CdISbSe2 (C2/m) was studied in r²SCAN, of the electrons alone, at long wavelengths, where its RI equals 3.018 and its optical anisotropy Δn equals 0.684.